Mg₅CaSe₆ (C2/m), biaxially strained by +1.6% in the (100) plane
functional: PET-MAD-S 1.6 (machine-learned potential)
cell volume per atom: 21.9 Å³/atom

AlIn₅P₄As₂ (P3m1), (112̄0) in-plane biaxial strain of +3%, no out-of-plane cell relaxation
functional: HSE06
average nearest-neighbor distance: 2.570 Å
smallest first-neighbour distance of indium: 2.593 Å
first-shell In bond distance (max.): 2.702 Å